First-principles data

crystal & space group & system & functional & surface energy σ [J/m2] \\
\hline
VCo4Al5 & P4/mmm & (101) surface, 8.3 Å film & DFT-PBEsol & 2.9 \\